DFT results

We ran HSE06 on r²SCAN+rVV10 geometries on a vacuum-separated Hf0.5Zr0.5O2 (100) slab containing 6 cation planes and constructed from the nonpolar orthorhombic structure (space group Pbcn) (indexed using lattice parameters 4.9, 5.7 and 5.2 Å, alternating planes of hafnium and zirconium, uptake of 1 H2O per 30 Å² cell on each face) (remark: not checked against measurements; the bare film is only metastable; sensitive to the arrangement of H) and found that its IE shift vs. bare film (from bulk Ev, avg. of both faces) is -0.78 eV.

We ran HSE06 on r²SCAN+rVV10 geometries on a free-standing (011) film of 8 cation layers cut from polar orthorhombic (Pca21) HfO2 (polar axis c, with 1 × (O²⁻ added on the positive face and O²⁻ taken off on the negative face) per 37 Å² cell) (remark: not checked against measurements; the bare film is only metastable; it may have no barrier to the lower form; only metastable) and found that its IE shift vs. bare film (from bulk Ev, avg. of both faces) is 0.14 eV.

When a freestanding rutile-type GeO2 (P42/mnm) nanosheet with (001) faces and a thickness of 10 cation layers (2×2 surface unit cell, area 78 Å², H2O adsorbed on both sides, 8 on each) is calculated with one-shot HSE06 on r²SCAN+rVV10 orbitals and geometries (remark: not checked against measurements; sensitive to the arrangement of H), the IE shift vs. bare film (from bulk Ev, avg. of both faces) is -0.84 eV.

We ran one-shot HSE06 on r²SCAN+rVV10 orbitals and geometries on a polar o-phase (Pca21) ZrO2 (111) film with 5 layers of metal ions and vacuum on both sides (polar axis ∥ c, surface O-to-F exchange (2 F per O) at a coverage of 4 exchanged O per 46 Å² on each face) (remark: not checked against measurements) and found that its IE shift vs. bare film (from bulk Ev, avg. of both faces) is 1.29 eV.